Simulation summary

Calculations on orthorhombic CeRu₂BP (space group Cmcm) with HISS yield a density of states within about 0.2 eV of the Fermi level of 0.381 states/eV per atom.
Calculations on cubic tantalum metal (Ta) (space group Im-3m) with LAK yield a density of states within about 0.2 eV of the Fermi level of 1.213 states/eV per atom and a mean Fermi velocity of 6.156 10⁵ m/s.
With DFT-PBEsol, we obtain for tetragonal Zn₂Cd₂S₃Se (space group P4/mmm) a density of states within about 0.2 eV of the Fermi level of 0.225 states/eV per atom.
With DFT-r2SCAN, we obtain for Co2Ag2Cu (space group R3m) a density of states within about 0.2 eV of the Fermi level of 0.551 states/eV per atom, a spin polarisation near the Fermi level of -52.84 % and a largest spin moment on one atom of 2.031 μB.
With DFT-HSE06, we obtain for rhombohedral Mn₂Se₃ (space group R-3) a density of states within about 0.2 eV of the Fermi level of 0.403 states/eV per atom and a largest spin moment on one atom of 3.804 μB.
With HSE12, we obtain for orthorhombic PuGe (space group Pnma) (+1.5% biaxial strain in the (100) plane, other dimensions held) a density of states within about 0.2 eV of the Fermi level of 0.269 states/eV per atom, a spin polarisation near the Fermi level of 8.28 % and a largest spin moment on one atom of 5.036 μB.
Calculations on Co2Ni3Al3 (space group Amm2) (at 10 GPa) with DFT-PBEsol yield a density of states within about 0.2 eV of the Fermi level of 0.665 states/eV per atom, a spin polarisation near the Fermi level of -48.81 % and a largest spin moment on one atom of 0.659 μB.
Calculations on trigonal Hf₂Nb₃MoC₄ (space group P3m1) (on the lattice of Ti2Nb3MoC4) with DFT-r2SCAN yield a density of states within about 0.2 eV of the Fermi level of 0.603 states/eV per atom.
With DFT-PBEsol, we obtain for Pb (space group Im-3m) a density of states within about 0.2 eV of the Fermi level of 0.571 states/eV per atom and a mean Fermi velocity of 13.56 10⁵ m/s.
With WC, we obtain for tetragonal V₄Mn (space group I4/m) a density of states within about 0.2 eV of the Fermi level of 1.090 states/eV per atom.
With DFT-r2SCAN, we obtain for cubic LiPd₂Sb (space group Fm-3m) a density of states within about 0.2 eV of the Fermi level of 0.380 states/eV per atom and a mean Fermi velocity of 8.641 10⁵ m/s.
With DFT-PBEsol, we obtain for monoclinic Pt₃Ni₃Ge₄ (space group Cm) a density of states within about 0.2 eV of the Fermi level of 0.428 states/eV per atom.